DFT results

PET-MAD-S 1.6 (machine-learned potential) predicts that In3Al2P4As (space group R3m) has a c44 of 30.12 GPa, a Poisson's ratio ν_H in the Hill approximation of 0.282, a H_V (empirical estimate) of 5.245 GPa, an aggregate compressional wave velocity V_P of 5.271 km/s, an isotropic aggregate V_S of 2.905 km/s and an elastic Debye temperature θ_D of 333.7 K.

MACE-MPA-0 (machine-learned potential) predicts that MgWCl6 (space group R-3) has a c44 of 21.30 GPa, a Poisson's ratio ν_H in the Hill approximation of 0.156, an aggregate compressional wave velocity V_P of 3.470 km/s, an isotropic aggregate V_S of 2.215 km/s and an elastic Debye temperature θ_D of 250.5 K.

PET-OMat-S (machine-learned potential) gives In3Sn (space group I4/mmm) a c44 of 9.64 GPa and a Poisson's ratio ν_H in the Hill approximation of 0.440.

PET-OMat-S (machine-learned potential) gives MgTiAgIn (space group P4mm) a c44 of 51.12 GPa, a Poisson's ratio ν_H in the Hill approximation of 0.284, an aggregate compressional wave velocity V_P of 4.329 km/s, an isotropic aggregate V_S of 2.378 km/s and an elastic Debye temperature θ_D of 293.7 K.

MACE-MPA-0 (machine-learned potential) predicts that Y2RuNi (space group P4/mmm) has a c44 of 39.03 GPa, a Poisson's ratio ν_H in the Hill approximation of 0.294, an aggregate compressional wave velocity V_P of 4.585 km/s, an isotropic aggregate V_S of 2.477 km/s and an elastic Debye temperature θ_D of 304.2 K.

rVV10 gives GeInSbSe (space group P3m1) a c44 of 16.35 GPa and a Poisson's ratio ν_H in the Hill approximation of 0.276.

SOGGA11 gives MgTiPtPd (space group F-43m) a c44 of 70.44 GPa and a Poisson's ratio ν_H in the Hill approximation of 0.387.

HSE06 predicts that Eu3Mg2Cu2P4 (space group P-3m1) has a c44 of 48.25 GPa, a largest atomic spin magnetic moment of 6.954 μB, a Poisson's ratio ν_H in the Hill approximation of 0.197, an aggregate compressional wave velocity V_P of 4.888 km/s, an isotropic aggregate V_S of 3.004 km/s and an elastic Debye temperature θ_D of 355.9 K.

MACE-MPA-0 (machine-learned potential) gives Al6WO12 (space group R-3) a c44 of 135.0 GPa, a Poisson's ratio ν_H in the Hill approximation of 0.286, an aggregate compressional wave velocity V_P of 8.360 km/s, an isotropic aggregate V_S of 4.576 km/s and an elastic Debye temperature θ_D of 721.4 K.

PET-OMAD-S (machine-learned potential) predicts that Ti3Cu (space group P4/mmm) has a c44 of 70.53 GPa, a Poisson's ratio ν_H in the Hill approximation of 0.357, an aggregate compressional wave velocity V_P of 5.313 km/s, an isotropic aggregate V_S of 2.505 km/s and an elastic Debye temperature θ_D of 338.9 K.

PET-OMat-S (machine-learned potential) predicts that Zr8Sn3Ge (space group P422) has a c44 of 87.77 GPa, a Poisson's ratio ν_H in the Hill approximation of 0.221, an aggregate compressional wave velocity V_P of 5.346 km/s, an isotropic aggregate V_S of 3.199 km/s and an elastic Debye temperature θ_D of 374.1 K.

PBEsol predicts that CoMn7 (space group Fm-3m) has a c44 of 228.6 GPa, a largest atomic spin magnetic moment of 0.905 μB, a Poisson's ratio ν_H in the Hill approximation of 0.237, an aggregate compressional wave velocity V_P of 7.323 km/s, an isotropic aggregate V_S of 4.298 km/s and an elastic Debye temperature θ_D of 652.3 K.

PET-MAD-S 1.6 (machine-learned potential) gives CaInAlTe4 (space group P4/nbm) a c44 of 15.17 GPa, a Poisson's ratio ν_H in the Hill approximation of 0.281, an aggregate compressional wave velocity V_P of 3.042 km/s, an isotropic aggregate V_S of 1.680 km/s and an elastic Debye temperature θ_D of 172.4 K.

PET-OMat-S (machine-learned potential) predicts that magnesium germanium nitride (space group I-42d) has a c44 of 132.0 GPa, a Poisson's ratio ν_H in the Hill approximation of 0.264, an aggregate compressional wave velocity V_P of 7.646 km/s, an isotropic aggregate V_S of 4.333 km/s and an elastic Debye temperature θ_D of 625.1 K.

PET-OMAD-S (machine-learned potential) gives Cd2Zn4SeTe5 (space group P3m1) a c44 of 17.24 GPa, a Poisson's ratio ν_H in the Hill approximation of 0.318, an aggregate compressional wave velocity V_P of 3.545 km/s, an isotropic aggregate V_S of 1.833 km/s and an elastic Debye temperature θ_D of 198.7 K.

SevenNet-0 (machine-learned potential) gives RbTaN2 (space group R-3m) a c44 of 36.21 GPa, a Poisson's ratio ν_H in the Hill approximation of 0.309, an aggregate compressional wave velocity V_P of 5.190 km/s, an isotropic aggregate V_S of 2.728 km/s and an elastic Debye temperature θ_D of 368.7 K.